DFT results

1. La2GaTe [Cmcm, orthorhombic]: DFT-PBEsol ΔEf -1.07 eV atom⁻¹
2. ZnSnSb2 [I-42d, tetragonal]: N12 ΔEf -0.03 eV atom⁻¹
3. Hf4Al3 [P6/mmm, hexagonal]: r2SCAN+rVV10 ΔEf -0.45 eV atom⁻¹
4. La2InS4Cl [C2/m, monoclinic]: r2SCAN+D3(BJ)-ATM (remark: doubtful: it includes the strain energy of another functional's geometry) ΔEf -2.07 eV atom⁻¹
5. Ti2CuB2 [Cmmm]: DFT-PBEsol ΔEf -0.72 eV atom⁻¹
6. VWRhNi [Pmmm, orthorhombic]: MACE-MPA-0 (machine-learned potential) ΔEf -0.17 eV atom⁻¹
7. Sr2AuAl [R3m, rhombohedral]: vdW-DF2 ΔEf -0.57 eV atom⁻¹
8. RuNi3Si2 [P4mm]: MS2 ΔEf -0.40 eV atom⁻¹
9. NaLiSn2Cl6 [R3]: hybrid DFT (HSE06) ΔEf -1.40 eV atom⁻¹
10. ZnPbAs2 [R3m]: hybrid DFT (HSE06) (remark: doubtful: it includes the strain energy of another functional's geometry) ΔEf -0.08 eV atom⁻¹
11. Hf3Sb [Pm-3n]: hybrid DFT (HSE06) ΔEf -0.27 eV atom⁻¹
12. Be2Zn3S3Te2 [R3m, rhombohedral]: PET-MAD-S 1.6 (machine-learned potential) ΔEf -0.76 eV atom⁻¹
13. CaSrSi [F-43m, cubic]: PET-MAD-S 1.6+D3(BJ) (machine-learned potential) ΔEf -0.50 eV atom⁻¹
14. CaZn3Se4 [Pm, monoclinic]: DFT-PBEsol ΔEf -0.87 eV atom⁻¹
15. MgWPd6 [P4/mmm, tetragonal]: DFT (r2SCAN) ΔEf -0.30 eV atom⁻¹
16. Sc2SeP [P63/mmc, hexagonal]: r2SCAN-L ΔEf -1.77 eV atom⁻¹
17. KO2F2 [C2/m, monoclinic]: PBEsol+D3(BJ) (remark: doubtful: it includes the strain energy of another functional's geometry) ΔEf -1.14 eV atom⁻¹
18. InGaSb2 [C222, orthorhombic]: DFT-PBEsol ΔEf 0.00 eV atom⁻¹
19. Ti2Os3P2 [R3m]: r2SCAN-L ΔEf -0.43 eV atom⁻¹
20. LiCuGa2Se3S [P1, triclinic]: r2SCAN+rVV10 ΔEf -0.85 eV atom⁻¹
21. Ge4CuSSe4 [R3m, rhombohedral]: hybrid DFT (HSE06) ΔEf -0.16 eV atom⁻¹
22. ZrVGa [P4/nmm, tetragonal]: DFT-PBEsol ΔEf -0.41 eV atom⁻¹
23. WPtS3Se [Cm]: TM (remark: doubtful: it includes the strain energy of another functional's geometry) ΔEf -0.31 eV atom⁻¹
24. AlCu3 [P4/mmm, tetragonal]: hybrid DFT (HSE06) (remark: doubtful: it includes the strain energy of another functional's geometry) ΔEf -0.18 eV atom⁻¹; vs lab value: AlCu3 (phase not stated): formation enthalpy -16.8 kcal/mol (298 K)
25. LiSbTe2 [R-3m, rhombohedral]: DFT-PBEsol ΔEf -0.44 eV atom⁻¹
26. Na2GeBr4 [Cmmm]: hybrid DFT (HSE06) ΔEf -1.27 eV atom⁻¹
27. FeCu2Al4 [I4/mmm, tetragonal]: optB86b-vdW (remark: doubtful: it includes the strain energy of another functional's geometry) ΔEf -0.25 eV atom⁻¹
28. HfZrTiTeS5 [P1, triclinic]: r2SCAN+rVV10 (remark: doubtful: it includes the strain energy of another functional's geometry) ΔEf -1.62 eV atom⁻¹
29. Ba2SrSb2 [P-3m1, trigonal]: DFT-PBEsol ΔEf -1.02 eV atom⁻¹
30. RbBaSb [F-43m, cubic]: hybrid DFT (HSE06) (remark: doubtful: it includes the strain energy of another functional's geometry) ΔEf -0.84 eV atom⁻¹
31. CsMgBiBr6 [P312]: AM05 (remark: doubtful: it relaxed to a cell whose proportions differ from the given one's by over 8%) ΔEf -1.50 eV atom⁻¹
32. Rh2AlSi2 [P-3m1, trigonal]: OFR2 ΔEf -0.67 eV atom⁻¹